* MoWTa2Se8 (P-6m2, hexagonal), +1.6% strain along [11-20], no Poisson relaxation: r2SCAN+D3(BJ) nearest-neighbor distance averaged over all atoms 2.559 Å, smallest first-neighbour distance of tantalum 2.575 Å, distance from tantalum to the furthest atom in its first coordination sphere 2.587 Å